Simulation summary

r²SCAN predicts that an isolated sheet of gallium telluride GaTe (+0.75% in-plane biaxial strain) (remark: without LO-TO splitting) has a top optical phonon of 284 cm-1.
SevenNet-0 (machine-learned potential) predicts that GaAl2AsSb2 (P3m1) ((0001) in-plane biaxial strain of -0.75%) has a lowest optical phonon at the zone centre (negative if imaginary) of 45.42 cm⁻¹.
PET-OMat-S (machine-learned potential) predicts that Cu8O2SeS (F-43m) ((001) in-plane biaxial strain of -3%, no out-of-plane cell relaxation) has an energy relative to the unstrained cell of 15.60 meV/atom and a mean in-plane stress, positive in tension of -5.361 GPa.
PBEsol gives LaAgOS (P3m1) (+3.6% uniaxial strain parallel to [1-100]) a theoretical band gap of 0.00 eV.
PET-OMAD-S (machine-learned potential) gives stage-1 LiC6 ((0001) in-plane biaxial strain of -1.5%) a lowest optical phonon at the zone centre (negative if imaginary) of 219.7 cm⁻¹.
PBEsol gives the lead aluminum tantalum oxide Pb2AlTaO6 (P4/mmm) (sheared by +1.5% between the [001] and [110] axes) a mean distance to the nearest neighbour of 2.081 Å, a shortest distance from Ta to its first shell of neighbours of 1.973 Å and a longest distance from Ta to its first shell of neighbours of 1.985 Å.
PBEsol gives the hafnium niobium titanium silicide HfNbTi2Si4 (Pmmm) ((001) in-plane biaxial strain of -2%) a longest distance from Si to its first shell of neighbours of 2.970 Å and a strain normal to the (001) plane of 2.039 %.
AM05 gives cubic SrTiO3 (external pressure of 4 GPa) a theoretical band gap of 1.81 eV. Experiment gives SrTiO3 (cubic perovskite, Pm-3m) at ambient pressure a band gap of 3.3 eV (indirect, approximate).
HSE06@PBE gives Na2WO4 (Fd-3m) a theoretical band gap of 6.66 eV.
LDA predicts that ordered Mg0.75Zn0.25O (P4/mmm) has a static permittivity of 11.8.
HSE06@PBE predicts that the indium gallium oxide InGaO3 (R3c) ((11-20) in-plane biaxial strain of -1.6%) has a theoretical smallest direct gap of 3.474 eV. As measured, unstrained InGaO3 (β-Ga2O3 type, C2/m) has a band gap of 3.3 eV (approximate).
r²SCAN predicts that ordered HgS0.25Se0.5Te0.25 (P3m1) has an energy of formation of -0.21 eV/atom.
r²SCAN predicts that Cu4MgSi (P-6m2) (at 10 GPa) has a density of states within about 0.2 eV of the Fermi level of 0.132 states/eV per atom.
LDA predicts that ordered Cd0.25Mg0.75Te (Cm) (remark: doubtful: it includes the strain energy of another functional's geometry) has an energy of formation of -0.71 eV/atom.
LAK gives the gold antimonide Au5Sb (R32) ((0001) in-plane biaxial strain of +1.6%) (remark: doubtful) a density of states within about 0.2 eV of the Fermi level of 0.232 states/eV per atom.
MACE-MPA-0 (machine-learned potential) gives face-centered cubic Hg (Fm-3m) an energy relative to the P6/mmm structure of -4.61 meV/atom.